Computed values

CoO8Cl2 [R-3, #148] by DFT (r2SCAN) -> maximum site-projected spin moment 2.711 μB
Hf3NiGe2 [Pnma, #62] by HISS -> calculated E_gap 0.00 eV
RuIrCu2Al8 [C222, #21], neutral vacant copper site (VCu) (next to 8 Al and 2 Ru), 36 atoms/cell by DFT-PBEsol -> electronic density of states near the Fermi level (within about 0.4 eV) 0.387 states/eV per atom
MnCu3Al6 [P3m1, #156], mercury incorporated on the aluminum sublattice (HgAl) (site 3 of 6), substitution level 1/24 by DFT-PBEsol -> unit cell dimension a 4.088 Å, c-axis length 10.09 Å, average distance from the impurity site to the 11 nearest atoms 2.779 Å, atomic volume change ΔΩ/Ω_0 0.919 %
Cu3AgZn2Si2S8 [C2] by hybrid DFT (HSE06) -> mass density 4.050 g/cc, average nearest-neighbour interatomic distance 2.227 Å, unit cell dimension a 7.596 Å, b 10.54 Å, c-axis length 7.602 Å, lattice angle β of the conventional cell 90.05 °
LaRhPdSi2 [I-4m2, #119], (1 0 0) surface, slab thickness = 6.2 Å by DFT (r2SCAN) -> specific surface energy 1.44 J/m2
In2S3, As substituting for S (site 3 of 3) in a sheet, 1 in 12 by DFT (LDA) (remark: doubtful) -> EA 5.65 eV
K2TeBr4I2 [C2/m], (001) surface, 6.4 Å film by DFT (r2SCAN) -> VBM depth below vacuum 6.23 eV
Ni3AgAl4 [P4/mmm, #123], neutral vacant nickel site (VNi) (site 2 of 2), 32 atoms/cell by DFT (r2SCAN) -> average outward displacement of the defect's nearest neighbors -0.064 Å, maximum displacement of a host atom from its unrelaxed position 0.100 Å
CaAg2AlS4 [I-42m, #121], neutral vacant silver site (VAg), 32-atom host supercell, chemical potentials taken from the elemental phases by PET-OMAD-S (machine-learned potential) -> formation enthalpy 0.43 eV
SrPtCuZn [R3m, #160], mercury incorporated on the zinc sublattice (HgZn), substitution level 1/8 by SevenNet-l3i5 (machine-learned potential) -> ΔE_sub 0.64 eV
2H-WS2, rhodium incorporated on the tungsten sublattice (RhW), substitution level 1/8 by rVV10 (remark: doubtful) -> ΔE_sub 3.55 eV